{"formula": "rhombohedral antimony sulfide", "sg": "R3̄m, rhombohedral", "case": "atomically thin sheet, 3 monolayers", "xc": "r²SCAN+D4", "remark": "doubtful", "hole mass (harmonic mean over directions) [m_e]": 8.159}
{"formula": "rhombohedral In₂Ga₂P₃As", "sg": "R3m, rhombohedral", "case": "Ge at the In position (next to 4 P), sublattice concentration 1/8", "xc": "PET-MAD-S 1.6 (machine-learned potential)", "substitution energy [eV]": 0.8}
{"formula": "ilmenite-type lithium tantalate", "xc": "DFT-PBE", "formation energy [eV per atom]": -2.7, "lab value": "LiTaO3 (hexagonal, R3c): formation enthalpy -1419.2 kJ/mol (298 K)"}
{"formula": "rhombohedral GeBi₂Te₄", "sg": "R3̄m, rhombohedral", "case": "atomically thin sheet, 2 monolayers", "xc": "rev-vdW-DF2", "mean distance to the nearest neighbour [Å]": 3.044, "height between the outermost atoms [Å]": 24.95, "mean spacing of the layers [Å]": 13.89}
{"formula": "rhombohedral ScGaN₂", "sg": "R3̄m, rhombohedral", "case": "neutral missing Ga atom, biaxially strained by +1% in the (0001) plane ({111} in cubic notation), cell of 28 atoms", "xc": "HSEsol", "remark": "doubtful", "net spin moment of the cell [μB]": 2.994}
{"formula": "TaWC2", "sg": "P-6m2", "xc": "DFT-PBE", "remark": "doubtful", "density of states within about 0.4 eV of the Fermi level [states/eV per atom]": 0.383}
{"formula": "trigonal InGaPSb", "sg": "P3m1, trigonal", "case": "(112̄0) surface plane, 8.4-Å-thick slab", "xc": "DFT-PBEsol", "surface energy [J/m²]": 0.5}
{"formula": "monoclinic TaMo₃N₄", "sg": "C2/m, monoclinic", "case": "(010) surface plane, 7.2-Å-thick slab", "xc": "PET-OMat-S (machine-learned potential)", "surface energy [J/m²]": 2.2}